Computed values

GaN (wurtzite), Li content 8.33% and Ti content 16.7% of cation sites (fully relaxed, single Ga$_{36}$Ti$_8$Li$_4$N$_{48}$ SQS) was studied in r2SCAN (remark: not checked against measurements), where its open-circuit longitudinal sound velocity along the c axis equals 7.55 km/s.